Calculated properties

amorphous In-Ga oxide (In:Ga = 1:2), O atom (bonded to 1 In and 2 Ga at 1.82 to 2.03 Å), defect-free, quenched sample 8 / r²SCAN with semicore states (remark: such values missed their lab check; a learned potential made the glass) / C_Q(¹⁷O): 5.42 MHz
adsorbed AlI3 on IrAl(110) (mixed Al/Ir termination, 15.6 Ir/nm² preadsorbed), 1.02 nm² cell / r²SCAN+rVV10//rev-vdW-DF2 (remark: the same calculation in rev-vdW-DF2 missed its lab check on clean surfaces; a bond is so stretched that an adsorbate may be little more than its pieces; an adsorbed state may be short-lived; it may split as it lands) / binding energy to the surface (negative if bound): -4.19 eV
amorphous In-Ga-Zn oxide (In:Ga:Zn = 3:1:1), O atom (bonded to 4 In; 3.76 Å from the defect) at interstitial H (charge +1; as a hydroxyl; nearest metals Ga at 2.4 Å, In at 2.6 Å, Ga at 2.6 Å, In at 2.9 Å and In at 2.9 Å) / LAK on r²SCAN geometries (remark: such values missed their lab check; a learned potential made the glass) / C_Q(¹⁷O): 1.20 MHz
low-quartz SiO2(0001) with 5.6 HF per nm² in addition to 9.7 geminal silanols per nm², one impact of a neutral 25 eV Ar atom, incident along the normal, aimed at a point 0.1 Å from the highest Si atom, on a line that passes 0.63 Å from O 3.1 Å above the top and 0.63 Å from H 2.6 Å above the top, slab at 0 K / r²SCAN molecular dynamics (remark: not checked against measurements; the total energy wasn't well conserved; one trajectory, not a mean) / outgoing kinetic energy of the scattered argon projectile: 0.88 eV / energy ratio E_1/E_0 of the scattered Ar projectile: 3.5 % / kinetic energy of the O2H4 (stretched, or already in pieces) (from the loose H3O and H2O) ejected from the front: 0.42 eV / rotational and vibrational kinetic energy of the O2H4 (stretched, or already in pieces) (from the loose H3O and H2O) ejected from the front (as it comes clear): 0.66 eV / kinetic energy of the H2O (loose before the impact) ejected from the front: 0.47 eV / rotational and vibrational kinetic energy of the H2O (loose before the impact) ejected from the front (as it comes clear): 0.06 eV
the reaction Zr(N(CH3)2)3Cp(g) + 2 [Al(N(CH3)2)3]2(g) → ZrAl3(s) + AlCp(g) + 15 CH3NCH2(g) + 15/2 H2(g) / RPBE//rev-vdW-DF2 (remark: this method missed its lab check, putting depositions too far uphill) / reaction energy from total electronic energies: 19.55 eV / free energy change of the reaction at 200 °C, 1 bar of each gas: 1.67 eV / free energy change of the reaction at 300 °C, 1 bar of each gas: -1.47 eV / free energy change of the reaction at 400 °C, 1 bar of each gas: -4.62 eV
reaction Cu(iPr-amd)* → Cu* + iPr-amd* on Al-terminated θ-CuAl2(001) precovered with 2.7 CH3CH(CH2)CH3 per nm², 1.83 nm² cell, iPr-amd: N,N'-diisopropylacetamidinate / optB88-vdW//rev-vdW-DF2 (remark: the same calculation in rev-vdW-DF2 missed its lab check on clean surfaces' barriers; the surface itself rearranges; counts from the reactant's rearranged layer; the search may have missed a lower arrangement of the layer) / transition-state energy referenced to the vapor-phase reactant: -4.05 eV / change in transition-state energy from the clean surface, with both energies relative to the gas: -0.19 eV
nickel at the coincidence-lattice interface of ruthenium (0001) with the nitrogen-terminated (111) face of TiN, one solute atom per 1.01 nm², matched at 16:13 surface cells, rotated by 13.9°, TiN strained by 0.3% and 0.3% / r2SCAN meta-GGA (remark: this method missed its lab check; an idealized interface, with no sites tried inside the TiN) / Rice-Wang change in work of separation per solute atom, solute on the TiN fracture surface (negative if embrittling): 0.00 eV / areal change in work of separation caused by the solute (negative if embrittling), solute on the TiN fracture surface: 0.00 J/m2
bare Co(0001), reaction SiH2* → SiH* + H* (further dissociation; following SiH4 → SiH3* + H* and then SiH3* → SiH2* + H*; the grafted Si is bonded to three Co of the surface), 0.84 nm² cell / r²SCAN+rVV10 / Bader charge on the reacting Si atom in the transition state: 1.17 e / Bader charge on the reacting H atom in the transition state: -0.27 e
dissociation of adsorbed NbBr5 into adsorbed NbBr4 and Br on the I-covered, Si-terminated NbSi2(10-12) surface (5.2 I nm⁻²), 1.53 nm² cell / optB88-vdW//rev-vdW-DF2 (remark: the same calculation in rev-vdW-DF2 missed its lab check on clean surfaces' barriers; an adsorbed state may be short-lived; the saddle has no imaginary mode on a rigid slab; the surface itself rearranges; the layer rearranges into a higher form than its reference, and a lower one may exist) / activation energy (E_a) relative to the adsorbed reactant state: 1.58 eV
supported cluster of 4 indium atoms on bare β-Mo2N(001), lowest flat-lying form / DFT (PBEsol) / minimum In–In distance within the cluster: 3.05 Å / d_min(N_surf): 2.38 Å / Σq_Bader over the cluster atoms: 0.07 e / cluster net spin magnetic moment from Hirshfeld analysis: 0.0 μ_B / binding energy of the cluster to the surface, relative to the free cluster in the same frozen geometry (positive if bound): 8.62 eV
amorphous Ga-Zn mixed oxide with a molar Ga-to-Zn ratio of 2:1, Zn atom (bonded to 4 O at 1.95 to 2.11 Å), defect-free, quenched sample 5 / r²SCAN with semicore states (remark: such values missed their lab check; a learned potential made the glass) / C_Q(⁶⁷Zn): 26.4 MHz
amorphous In-Ga-Zn oxide (In:Ga:Zn = 2:3:1), O atom (bonded to 1 In, 1 Ga and 1 Zn; 2.88 Å from the defect) at an O vacancy holding two H (charge +2; as one H on metal and a hydroxyl; the missing O was bonded to 1 In and 2 Ga; nearest metals Ga at 1.9 Å, In at 2.1 Å, Ga at 2.5 Å, In at 3.1 Å and Ga at 3.5 Å) / LAK on r²SCAN geometries (remark: such values missed their lab check; a learned potential made the glass) / C_Q(¹⁷O): 4.10 MHz
gaseous WCl3Br, name: bromotrichlorotungsten / binary-encounter-Bethe (BEB) theory on G0W0 levels//ωB97X-D3(BJ) (remark: not checked against measurements) / total cross section for ionization by electron impact at 70 eV: 19.5 Å² / total cross section for ionization by electron impact at 100 eV: 18.5 Å² / total cross section for ionization by electron impact at 200 eV: 14.2 Å² / total cross section for ionization by electron impact at 500 eV: 8.12 Å² / total cross section for ionization by electron impact at 1000 eV: 4.86 Å²
amorphous oxide with a metal composition of In:Ga:Zn = 1:3:2, O atom (bonded to 3 Ga; 3.68 Å from the defect) at an O vacancy with one H 3.9 Å away (charge -1; as H on metal; the missing O was bonded to 2 Ga and 1 Zn; the metals nearest to the vacant site are Zn at 1.2 Å, Ga at 1.8 Å, Ga at 2.2 Å, Zn at 3.1 Å and Zn at 3.6 Å) / r2SCAN meta-GGA (remark: such values missed their lab check; a learned potential made the glass; metals trap two of the electrons, and in HSE06 such forms are almost never as stable as charge +1; includes a lasting rearrangement of the glass) / C_Q(¹⁷O): 5.24 MHz / electric field gradient asymmetry parameter: 0.27
tantalum (Ta) (Im-3m, No. 229), free-standing 2.96 nm thick (111) film, 31 atomic layers, 300 K, current along [10-1] / RPBE on rescaled r²SCAN geometries (remark: not checked against measurements; functionals differ widely on its moments) / ballistic Landauer conductance per unit width at μ − E_F = -0.2 eV: 35.0 G₀/nm / ballistic Landauer conductance per unit width at μ − E_F = -0.1 eV: 31.5 G₀/nm / ballistic Landauer conductance per unit width at μ − E_F = +0.1 eV: 29.1 G₀/nm / ballistic Landauer conductance per unit width at μ − E_F = +0.2 eV: 26.3 G₀/nm
the first intermediate in the aqueous cleavage of the Ge-O bond of Ge(OH)F2-OSiH3 (a cluster model of SiGe's oxide) by HCl, 3 further explicit waters, etchant at 1 mol/L, its parts already together, associative path; at this point: adduct / ωB97M-V/SMD//B3LYP-D4 / WBI(Ge–O_leaving): 0.68 / intrinsic atomic orbital partial charge on the central germanium atom: 1.66 e / IAO charge q(O) of the leaving atom: -0.96 e / Ge-Cl WBO (newly formed bond): 0.82